r²SCAN run on barium chromate(V) in R3̄m (remark: the magnetic order is undecided) finished: largest atomic moment = 0.74 μB, magnetisation = 0.00 T
r²SCAN run on Al₃Cu₂Ba in P6/mmm finished: shear modulus = 47 GPa, Young's modulus = 117 GPa
r²SCAN run on orthorhombic perovskite GaSmO₃ (remark: with a line 99% as strong at 237 cm⁻¹) finished: strongest Raman line between 120 and 400 cm⁻¹ = 275 cm⁻¹
r²SCAN run on Bi₂AuTb in P4/nmm (remark: 4f levels left out) finished: calculated band gap = 0.00 eV
r²SCAN+rVV10 run on AlPSe2S2 in C2 finished: bulk modulus = 16 GPa
Ziman's formula (on r²SCAN's electron-phonon coupling, with PBEsol's spin-orbit correction) run on Ta₂HfC₃ in P3̄m1, spin-orbit: if heavy finished: rise of the phonon-limited resistivity with temperature at 300 K in r2SCAN, with any correction for spin-orbit coupling = 0.415 % per K
r²SCAN run on Ga₅Ta₂ in P4/mbm finished: net magnetic moment = 0.00 μB/atom
r²SCAN+rVV10 run on 2H-cadmium diiodide finished: shear modulus = 9 GPa, Young's modulus = 24 GPa; vs experiment: shear modulus = 8.51 GPa (CdI2 type, 298 K, Hill average from single-crystal constants, Brillouin scattering)
r²SCAN run on calcite-type scandium orthoborate (101̄4) finished: surface energy = 0.96 J/m2
HSE run on GaSiO₃ in C2/c finished: calculated least direct gap = 5.46 eV
r²SCAN run on B3 magnesium telluride finished: electronic permittivity = 4.96, lowest optical vibration at Γ = 238 cm⁻¹, highest vibration at Γ, with the longitudinal shift = 288 cm⁻¹, mean frequency of the polar vibrations = 238 cm⁻¹
r²SCAN run on In₃Ho (1 1 0) in Pm3̄m finished: work function = 3.96 eV
r²SCAN run on Ba4ZrN4 in P-1 finished: density = 5.69 g/cm³, energy above competing phases = 20 meV/atom, cohesive energy = 4.68 eV/atom
r²SCAN run on RuTa₄ (1 2 1) in I4/m finished: surface energy = 2.77 J/m2
Boltzmann equation in r²SCAN run on ZrGe₂O₆ in P3̄1m finished: share of the lattice thermal conductivity that is tunnelling between modes at 300 K by the Boltzmann equation in r2SCAN = 2.55 %, ratio of the best direction's lattice thermal conductivity to the worst's at 300 K by the Boltzmann equation in r2SCAN = 1.11, lattice thermal conductivity in its worst direction at 300 K by the Boltzmann equation in r2SCAN = 15.95 W/(m K), mean width of the phonons, as a share of their frequency, at 300 K by the Boltzmann equation in r2SCAN = 1.20 %, mean lattice thermal conductivity in r2SCAN at 300 K = 17.2 W/(m K)
r²SCAN+U run on Mn₁₂Cu₅Li₇O₃₂ in R3 finished: volume = 9.7 Å³/atom
r²SCAN run on cesium tetrafluoroarsenite (0 0 1) in P2₁ finished: ionization energy = 7.17 eV
HSE run on HgTeSe₂ in C2/m finished: calculated least direct gap = 1.16 eV
r²SCAN run on Rh₁₂SrB₆ in R3̄m finished: phonon-limited resistivity at 300 K along the best direction in r2SCAN, with any correction for spin-orbit coupling = 43.91 μΩ cm
r²SCAN run on spinel Sc₂ZnO₄ finished: density = 4.38 g/cm³, energy above competing phases = 41 meV/atom, cohesive energy = 6.17 eV/atom
HSE06 with independent particles run on lithium scandium oxide in I4₁/amd, wavelength: 589 finished: absorption coefficient at 589 nm on HSE06's bands = 0 per μm, electronic permittivity by independent particles on HSE06's bands = 3.49, Abbe number on HSE06's bands = 44.9
r²SCAN run on high-temperature clinoenstatite (magnesium metasilicate) finished: lattice thermal conductivity in r2SCAN at 300 K in the best direction = 12.10 W/(m K)
r²SCAN run on AlLa₃C₃ in Pnma finished: volume = 18.6 Å³/atom
r²SCAN+U with the gap of HSE06, with independent particles run on Ti₂GaIn₃O₁₀ in P2₁ finished: film's extinction coefficient k at 248 nm = 0.66, film's refractive index n at 248 nm = 3.02